DFT results

Formula  Symmetry  System  Method  Remark  Specific surface energy [J m-2]
Y₄Zn₃Al  R-3m  (10-10) surface, film thickness 4.3 Å  DFT (LDA)  doubtful: it includes the strain energy of another functional's geometry  1.52
ScHf₄Rh₅  P4/mmm  (110) surface, film thickness 6.9 Å  DFT-PBEsol  -  1.72